DFT results

We ran r2SCAN+U on KNaNi2O4 (C2/m, #12) and found that its theoretical density is 4.69 g/cc and its energy above the convex hull of competing phases is 32 meV/atom.
When Cs4GaAlBi4 (P2_1/m, #11) is calculated with r²SCAN, the theoretical density is 5.26 g/cc, the energy above the convex hull of competing phases is -1 meV/atom and the cohesive energy per atom is 2.30 eV/atom.
We ran r2SCAN+rVV10 on In2SnTe3 (P3m1, #156) and found that its theoretical density is 5.76 g/cc, its energy above the convex hull of competing phases is 27 meV/atom, its cohesive energy per atom is 3.05 eV/atom and its total density of states (TDOS) at E_F is 0.07 per eV per atom.
We ran r2SCAN+U on FeF4 (C2/c, #15) and found that its theoretical density is 3.52 g/cc and its energy above the convex hull of competing phases is 30 meV/atom.
We ran optB88-vdW on 1T'-TaTe2 and found that its theoretical density is 8.87 g/cc, its energy above the convex hull of competing phases is -45 meV/atom and its total density of states (TDOS) at E_F is 0.38 per eV per atom. Experimentally, it has a density of 9.4 g/cm³ (monoclinic, 298 K).
We ran r²SCAN on Rb10Pt9S14 (P63/mmc) and found that its theoretical density is 5.63 g/cc and its cohesive energy per atom is 3.94 eV/atom.
When Li3MgB6C6 (P312, #149) is calculated with r²SCAN, the theoretical density is 2.19 g/cc, the energy above the convex hull of competing phases is 75 meV/atom, the cohesive energy per atom is 5.84 eV/atom and the total density of states (TDOS) at E_F is 0.20 per eV per atom.
We ran r2SCAN+rVV10 on FeCrO2(OH)2 (R3m) and found that its theoretical density is 4.07 g/cc, its energy above the convex hull of competing phases is 51 meV/atom and its cohesive energy per atom is 4.78 eV/atom.
We ran optB86b-vdW on β-AuSe (C2/m) and found that its theoretical density is 9.87 g/cc, its energy above the convex hull of competing phases is -23 meV/atom and its total density of states (TDOS) at E_F is 0.12 per eV per atom.
When LaAlN2 (P2_12_12_1, #19) is calculated with r²SCAN, the theoretical density is 5.48 g/cc and the cohesive energy per atom is 5.79 eV/atom.
When Sr2Rh3Al10Si4 (I4/mmm, #139) is calculated with r²SCAN, the theoretical density is 4.19 g/cc, the energy above the convex hull of competing phases is 28 meV/atom, the cohesive energy per atom is 4.52 eV/atom and the total density of states (TDOS) at E_F is 0.25 per eV per atom.
We ran r²SCAN on Ti5B4C3 (P-3m1) and found that its theoretical density is 4.72 g/cc, its energy above the convex hull of competing phases is 13 meV/atom, its cohesive energy per atom is 6.95 eV/atom and its total density of states (TDOS) at E_F is 0.14 per eV per atom.
We ran r2SCAN+rVV10 on pyrochlore Y2Ti2O7 (Fd-3m) and found that its theoretical density is 5.01 g/cc and its cohesive energy per atom is 7.21 eV/atom. Experimentally, Y2Ti2O7 (Fd-3m) has a density of 5030 kg/m³, or 5.03 g/cm³.
When Sc3Te2Se (R-3m, #166) is calculated with r²SCAN, the theoretical density is 5.52 g/cc, the energy above the convex hull of competing phases is 13 meV/atom, the cohesive energy per atom is 4.70 eV/atom and the total density of states (TDOS) at E_F is 0.81 per eV per atom.
We ran r2SCAN+rVV10 on Zn2AuInTe4 (I-42m, #121) and found that its theoretical density is 6.51 g/cc, its energy above the convex hull of competing phases is 36 meV/atom and its cohesive energy per atom is 2.84 eV/atom.
We ran r²SCAN on YSiBr5 (P2_1/m, #11) and found that its theoretical density is 3.31 g/cc, its energy above the convex hull of competing phases is 76 meV/atom and its cohesive energy per atom is 3.69 eV/atom.